formula & case & method & remark & result \\
\hline
bis(dimethylamino)dimethylsilane adsorbed on clean copper(100) & molecular adsorption, coverage 0.99 nm⁻² & vdW-DF2 & the same calculation in r2SCAN+rVV10 missed its lab check & binding energy to the surface (negative if bound) -0.63 eV \\
Ru(C6H6)(tmm) adsorbed on Ru(0001) precovered with 3.1 tmm per nm² & 1.59 nm² cell, tmm: trimethylenemethane & RPBE//rev-vdW-DF2 & the same calculation in rev-vdW-DF2 missed its lab check on clean surfaces & ΔE$_{ads}$ (negative for stable adsorption) 0.33 eV \\
MoCl$_{5}$ on clean AlN(10$\bar{1}$0) & molecular adsorption, coverage 1.08 nm⁻² & HSE06-D3//r2SCAN+rVV10 & not checked against measurements; partly dissociated, with a bond stretched by over 18%; at best metastable, as a reacted form is lower in r2SCAN+rVV10 & binding energy to the surface (negative if bound) -6.61 eV \\
tBuOH adsorbed on bare monoclinic ZrO2(-111) & molecular adsorption, coverage 0.75 nm⁻² & rev-vdW-DF2//r2SCAN+rVV10 & at best metastable, as a reacted form is lower in r2SCAN+rVV10 & binding energy to the surface (negative if bound) -1.40 eV \\
RuCp2 adsorbed on α-quartz SiO2(10-10) with 7.6 vicinal silanols per nm² & molecular adsorption, coverage 0.76 nm⁻² & ωB97M-V//r2SCAN+rVV10 & the same calculation in r2SCAN+rVV10 missed its lab check & binding energy to the surface (negative if bound) -0.65 eV \\
AlH2(CH3) adsorbed on Al-terminated NiAl(100) & - & r2SCAN+rVV10//rev-vdW-DF2 & the same calculation in rev-vdW-DF2 missed its lab check & ΔE$_{ads}$ (negative for stable adsorption) -3.06 eV; ΔE$_{f}$ (vs. Al(s), CH$_{4}$(g), H$_{2}$(g)) -1.32 eV \\
CH$_{3}$ adsorbed on Ru/Si-terminated CsCl-type RuSi(110) precovered with 14.4 Si per nm² & 0.97 nm² surface supercell & r2SCAN+rVV10//rev-vdW-DF2 & the same calculation in rev-vdW-DF2 missed its lab check on clean surfaces; the surface itself rearranges; the layer rearranges into a higher form than its reference, and a lower one may exist & ΔE$_{ads}$ (negative for stable adsorption) -2.38 eV; ΔE$_{ads}$ relative to the clean surface (positive = weaker adsorption) -0.70 eV \\
SiH(NMe2)3 adsorbed on aminated monoclinic HfO2(001), with 3.8 bridging NH2 and 3.8 bridging OH per nm² & molecular adsorption, coverage 0.95 nm⁻² & HSE06-D3//r2SCAN+rVV10 & not checked against measurements; the surface is metastable, as it has a lower form & binding energy to the surface (negative if bound) -1.05 eV \\
Mo((CH3)3CN)2Cl2 adsorbed on Mo(110) precovered with 9.1 O per nm² & 1.75 nm² surface supercell & r2SCAN+rVV10//rev-vdW-DF2 & the same calculation in rev-vdW-DF2 missed its lab check on clean surfaces; an adsorbed state may be short-lived; it may split as it lands & ΔE$_{ads}$ (negative for stable adsorption) -4.68 eV; ΔE$_{ads}$ relative to the clean surface (positive = weaker adsorption) 1.45 eV \\
SiMe3(NMe2) adsorbed on fluorinated hexagonal La2O3(0001), with 15.0 F per nm² & molecular adsorption, coverage 0.83 nm⁻² & RPBE-D3//r2SCAN+rVV10 & not checked against measurements; one of several forms of this termination; the surface is metastable, as it has a lower form & binding energy to the surface (negative if bound) -1.06 eV \\
N$_{2}$H$_{4}$ on clean GaAs(110) & molecular adsorption, coverage 0.74 nm⁻² & HSE06-D3//r2SCAN+rVV10 & the same calculation in r2SCAN+rVV10 missed its lab check & binding energy to the surface (negative if bound) -1.46 eV \\
dicarbonyl(cyclopentadienyl)cobalt adsorbed on bare tantalum (110) & molecular adsorption, coverage 0.81 nm⁻² & vdW-DF2 & the same calculation in r2SCAN+rVV10 missed its lab check & binding energy to the surface (negative if bound) -3.87 eV \\
Si$_{2}$H$_{6}$ on the bare In$_{2}$O$_{3}$(111) surface, bixbyite structure & molecular adsorption, coverage 0.56 nm⁻² & rev-vdW-DF2//r2SCAN+rVV10 & not checked against measurements; at best metastable, as a reacted form is lower in r2SCAN+rVV10 & binding energy to the surface (negative if bound) -0.56 eV \\
NO adsorbed on the MeCp-precovered Rh(111) surface (1.9 MeCp/nm²) & 1.57 nm² surface supercell & r2SCAN+rVV10//rev-vdW-DF2 & the same calculation in rev-vdW-DF2 missed its lab check on clean surfaces; the slab's lower magnetic state isn't used & ΔE$_{ads}$ (negative for stable adsorption) -2.83 eV \\
Mo(CO)6 adsorbed on Si-terminated tetragonal MoSi2(112) precovered with 4.8 H per nm² & 1.65 nm² cell & r2SCAN+rVV10//rev-vdW-DF2 & the same calculation in rev-vdW-DF2 missed its lab check on clean surfaces & ΔE$_{ads}$ (negative for stable adsorption) -0.52 eV \\
EtSH adsorbed on β-Si3N4(0001) with 6.0 Si-H and 6.0 NH per nm² & molecular adsorption, coverage 0.67 nm⁻² & ωB97M-V//r2SCAN+rVV10 & not checked against measurements & binding energy to the surface (negative if bound) -0.49 eV \\
Hacac adsorbed on Ni/Si-terminated NiSi(010) (axes b < a < c) & Hacac: acetylacetone (enol) & optB88-vdW//rev-vdW-DF2 & the same calculation in rev-vdW-DF2 missed its lab check & ΔE$_{ads}$ (negative for stable adsorption) -2.26 eV; formation energy E$_{f}$ with respect to gaseous CH$_{4}$, H$_{2}$O and H$_{2}$ 2.97 eV \\
atomic Cl adsorbate on the Si termination of CoSi$_{2}$(111) after preadsorption of N to an areal density of 5.4 atoms/nm² & 1.12 nm² surface supercell & RPBE//rev-vdW-DF2 & the same calculation in rev-vdW-DF2 missed its lab check on clean surfaces; the surface itself rearranges; the layer rearranges into a lower form than its reference; may include a further rebuilding of the surface; the layer is metastable & ΔE$_{ads}$ (negative for stable adsorption) -2.89 eV; ΔE$_{ads}$ relative to the clean surface (positive = weaker adsorption) -0.14 eV \\
CH$_{3}$ on the (111) surface of iridium precovered with 7.8 CO species per nm² & 1.03 nm² surface supercell & optB88-vdW//rev-vdW-DF2 & the same calculation in rev-vdW-DF2 missed its lab check on clean surfaces; the layer rearranges into a higher form than its reference, and a lower one may exist & ΔE$_{ads}$ (negative for stable adsorption) -1.76 eV; ΔE$_{ads}$ relative to the clean surface (positive = weaker adsorption) 0.43 eV \\
SiH$_{2}$Cl$_{2}$ adsorption on the bare tetragonal-phase SrTiO$_{3}$(001) slab, SrO termination & molecular adsorption, coverage 0.83 nm⁻² & r2SCAN+rVV10 & not checked against measurements; the real surface's reconstruction is left out; a bond of the surface opens & binding energy to the surface (negative if bound) -3.06 eV \\
ClF$_{3}$ at the mono-H-terminated Si(110) surface, one H per topmost Si & molecular adsorption, coverage 0.80 nm⁻² & HSE06-D3//r2SCAN+rVV10 & not checked against measurements; at best metastable, as a reacted form is lower in r2SCAN+rVV10 & binding energy to the surface (negative if bound) -0.21 eV \\
CH$_{3}$CHCH$_{2}$ on η2-CuAl(001), Al/Cu termination, axes chosen so that b < c < a & - & RPBE//rev-vdW-DF2 & the same calculation in rev-vdW-DF2 missed its lab check & ΔE$_{ads}$ (negative for stable adsorption) -0.57 eV; formation energy referenced to gas-phase CH$_{4}$ and H$_{2}$ 2.47 eV \\
CH3 adsorbed on Si-terminated IrSi(011) (axes b < a < c) precovered with 8.9 CH3 per nm² & 1.57 nm² surface supercell & rev-vdW-DF2 & this method missed its lab check on clean surfaces; the layer has a lower arrangement that the search missed & ΔE$_{ads}$ (negative for stable adsorption) -1.47 eV; ΔE$_{ads}$ relative to the clean surface (positive = weaker adsorption) 1.23 eV \\
Si3H8 adsorbed on Si-terminated MnP-type RhSi(011) (axes b < a < c) precovered with 4.4 CH2CHCH2 per nm² & 1.58 nm² surface supercell & rev-vdW-DF2 & this method missed its lab check on clean surfaces & ΔE$_{ads}$ (negative for stable adsorption) -0.44 eV \\